Computed values

Q: What does DD-PBE0 on HSE06 geometries give for a H interstitial adjacent to a substitutional Y impurity at the Ti site in anatase titanium dioxide (charge +1, spin 1/2, about Cs symmetry, nucleus: H with 1 O at 0.97 Å, part of the defect, 4.98 Å from the atom with the most spin) (remark: a lower, rearranged state exists)?
A: The isotropic component of the ¹H hyperfine tensor is -0.01 MHz, the T(¹H) (A∥ = A_iso + 2T) is 0.55 MHz and the spin density integrated over the atom's Voronoi cell is 0.000 electrons.

Q: What does r²SCAN on HSE06 geometries give for a H interstitial adjacent to a substitutional Fe impurity at the Ga site in monoclinic gallium oxide (charge 0, spin 2, on the Ga site with 6 O at a mean 2.00 Å, about C1 symmetry, nucleus: H with 1 O at 0.99 Å, part of the defect, 3.01 Å from the atom with the most spin)?
A: The isotropic component of the ¹H hyperfine tensor is 1.56 MHz, the T(¹H) (A∥ = A_iso + 2T) is 2.87 MHz and the spin density integrated over the atom's Voronoi cell is 0.004 electrons.

Q: What does HSE06 give for a H interstitial adjacent to a substitutional Y impurity at the Hf site in monoclinic hafnium oxide (charge +1, spin 1/2, about C1 symmetry, nucleus: H with 1 O at 0.98 Å and 1 Hf at 2.35 Å, part of the defect, 2.82 Å from the atom with the most spin)?
A: The isotropic component of the ¹H hyperfine tensor is -0.53 MHz, the T(¹H) (A∥ = A_iso + 2T) is 2.87 MHz and the spin density integrated over the atom's Voronoi cell is -0.001 electrons.

Task: estimate the PBEsol on HSE06 geometries result for a H interstitial adjacent to a substitutional Si impurity at the Al site in theta-alumina (charge +1, spin 1/2, on the Al site with 4 O at a mean 1.77 Å, about C1 symmetry, nucleus: H with 1 O at 1.41 Å, part of the defect and with the most spin) (remark: this charge is never the stable one).
Answer: isotropic component of the ¹H hyperfine tensor 657 MHz, T(¹H) (A∥ = A_iso + 2T) 13.8 MHz and spin density integrated over the atom's Voronoi cell 0.436 electrons